Calculated properties

formula, system, theory, remark, result
Si (elemental silicon), point defect Cᵢ, r2SCAN with HSE06 band edges, a lower state may be missing, q_max (stable charge states) 1 e
bixbyite indium sesquioxide, "point defect Sb_In, at the 8a Wyckoff position with 6 O nearest neighbours, average distance 2.18 Å", DD-RSH-CAM, a further charge may be stable, q_max (stable charge states) 2 e; lowest thermodynamically stable charge state 0.00 e